Computed values

HfO2 in Pca21, La on Hf's site next to Mg on Hf's site, charge 0, spin 1/2, about C1 symmetry, nucleus: Hf with 7 O at 2.02 to 2.25 Å, 4.59 Å from the atom with the most spin
functional: PBEsol on HSE06 geometries
remark: the electron may be partly the host's own; the isotropic part lacks core polarization
¹⁷⁷Hf isotropic hyperfine parameter a_iso: 3.97 MHz
¹⁷⁷Hf anisotropic hyperfine parameter b (A∥ = a + 2b): 1.64 MHz